Computed values

Formula & Space group & System & Method & Remark & Result \\
\hline
SnCuAgY & No. 216 & - & HSE12s & - & calculated energy gap 0.0 eV \\
C12H8AgN5Se3 & C2 & - & r2SCAN+D3(BJ) & - & hole effective mass (harmonic mean over directions) 0.628 mₑ \\
C9H14I6N2O4 & P21 & - & rVV10 & doubtful & hole effective mass (harmonic mean over directions) 3.127 mₑ \\
Mo$_2$TaB$_2$ & No. 127 & under biaxial strain of +2.4% in the (001) plane, other dimensions fixed & DFT-r2SCAN & - & mean nearest-neighbour distance 2.249 angstrom; min. Mo–1NN distance 2.410 angstrom; first-shell Mo bond distance (max.) 2.480 angstrom \\